DFT results

Ca3Ni4Ga2 (C2/m) | r2SCAN | shortest Ni–Ga bond length: 2.37 Å | shortest Ca–Ni bond length: 2.84 Å